Simulation summary

formula	symmetry	theory	shear modulus G [GPa]	elastic modulus (E) [GPa]	Poisson's ratio	density [g/cm³]	bulk modulus B [GPa]	Ranganathan–Ostoja-Starzewski anisotropy index
Ni$_{2}$InSbO$_{6}$	R3	r2SCAN+U	83.6	218	0.30	6.73	185	0.03
YPd$_{2}$Sn	P2$_{1}$/m	r2SCAN	28.9	78.7	0.36	8.93	83.4	2.0